We ran r2SCAN+rVV10 on Sr3Al2P4 (Pnnm) (at 600 K) and found that its frequency at which the normalised accumulated lattice thermal conductivity reaches 50% is 53 cm-1 and its frequency at which the normalised accumulated lattice thermal conductivity reaches 90% is 195 cm-1.

When Zr3O3N2 (Cmc21) (at 300 K) is calculated with r²SCAN, the frequency at which the normalised accumulated lattice thermal conductivity reaches 50% is 69 cm-1 and the frequency at which the normalised accumulated lattice thermal conductivity reaches 90% is 214 cm-1.

We ran r²SCAN on Zn2CrN3 (Cmc2_1) (at 300 K) and found that its frequency at which the normalised accumulated lattice thermal conductivity reaches 50% is 61 cm-1 and its frequency at which the normalised accumulated lattice thermal conductivity reaches 90% is 107 cm-1.

We ran r2SCAN+U on Ba2FeScO5 (P21/m) (at 300 K) and found that its frequency at which the normalised accumulated lattice thermal conductivity reaches 50% is 53 cm-1 and its frequency at which the normalised accumulated lattice thermal conductivity reaches 90% is 279 cm-1.

When cupric oxide (CuO) (I4/m) (at 600 K) is calculated with r²SCAN, the frequency at which the normalised accumulated lattice thermal conductivity reaches 50% is 66 cm-1 and the frequency at which the normalised accumulated lattice thermal conductivity reaches 90% is 196 cm-1.

When MgAl2SiN4 (I-42m) (at 600 K) is calculated with r²SCAN, the frequency at which the normalised accumulated lattice thermal conductivity reaches 50% is 178 cm-1 and the frequency at which the normalised accumulated lattice thermal conductivity reaches 90% is 397 cm-1.

We ran r²SCAN on BaNdCuO2(BO3) (P4bm) (at 600 K) and found that its frequency at which the normalised accumulated lattice thermal conductivity reaches 50% is 58 cm-1 and its frequency at which the normalised accumulated lattice thermal conductivity reaches 90% is 347 cm-1.

We ran r²SCAN on Y4N2SeS2 (C2/m) (at 600 K) and found that its frequency at which the normalised accumulated lattice thermal conductivity reaches 50% is 63 cm-1 and its frequency at which the normalised accumulated lattice thermal conductivity reaches 90% is 184 cm-1.

When CaN (C2/m) (at 600 K) is calculated with r²SCAN, the frequency at which the normalised accumulated lattice thermal conductivity reaches 50% is 94 cm-1 and the frequency at which the normalised accumulated lattice thermal conductivity reaches 90% is 246 cm-1.

When lanthanum oxyiodide (LaOI) (P4/nmm) (at 600 K) is calculated with r2SCAN+rVV10, the frequency at which the normalised accumulated lattice thermal conductivity reaches 50% is 54 cm-1 and the frequency at which the normalised accumulated lattice thermal conductivity reaches 90% is 324 cm-1.

We ran r²SCAN on ordered Mg0.75Cd0.25S (P-43m) (at 300 K) and found that its frequency at which the normalised accumulated lattice thermal conductivity reaches 50% is 45 cm-1 and its frequency at which the normalised accumulated lattice thermal conductivity reaches 90% is 150 cm-1.

We ran r2SCAN+rVV10 on Rb2Pt3S4 (Fmmm) (at 600 K) and found that its frequency at which the normalised accumulated lattice thermal conductivity reaches 50% is 49 cm-1 and its frequency at which the normalised accumulated lattice thermal conductivity reaches 90% is 158 cm-1.

We ran r2SCAN+rVV10 on Ba4SnP4 (P4_2/nmc) (at 600 K) and found that its frequency at which the normalised accumulated lattice thermal conductivity reaches 50% is 28 cm-1 and its frequency at which the normalised accumulated lattice thermal conductivity reaches 90% is 67 cm-1.

We ran r2SCAN+rVV10 on ZnInAlSe4 (I-4) (at 300 K) and found that its frequency at which the normalised accumulated lattice thermal conductivity reaches 50% is 37 cm-1 and its frequency at which the normalised accumulated lattice thermal conductivity reaches 90% is 65 cm-1.

We ran r2SCAN+rVV10 on Ba3FeS5 (Pnma) (at 300 K) and found that its frequency at which the normalised accumulated lattice thermal conductivity reaches 50% is 32 cm-1 and its frequency at which the normalised accumulated lattice thermal conductivity reaches 90% is 139 cm-1.

We ran r²SCAN on PbZr3O4F6 (Fm-3m) (at 300 K) and found that its frequency at which the normalised accumulated lattice thermal conductivity reaches 50% is 97 cm-1 and its frequency at which the normalised accumulated lattice thermal conductivity reaches 90% is 272 cm-1.